DFT results

crystal, space group, functional, result
Mg4TiPt5, P4/mmm, r2SCAN meta-GGA, average Bader volume per Mg atom 5.1 Å3; average Bader volume per Ti atom 9.4 Å3; average Bader volume per Pt atom 25.0 Å3
triclinic C9H10ClNO, P-1, r²SCAN+rVV10, average Bader volume per C atom 9.6 Å3; average Bader volume per H atom 5.7 Å3; average Bader volume per O atom 15.9 Å3; average Bader volume per N atom 13.0 Å3; average Bader volume per Cl atom 31.8 Å3